Q: What does r²SCAN give for Li2SrAg2 [I4/mmm]?
A: The net moment is 0.00 μB per atom.

Q: What does r²SCAN give for RbTa(BO3)2 [R-3]?
A: The net moment is 0.00 μB per atom.